Calculated properties

rev-vdW-DF2 predicts that 1,4-di-tert-butyl-1,4-diazabutadiene adsorbed on bare Cu(111) (intact molecule, surface coverage 0.67 nm^-2) has a shortest adsorbate–surface N–Cu distance of 2.07 Å.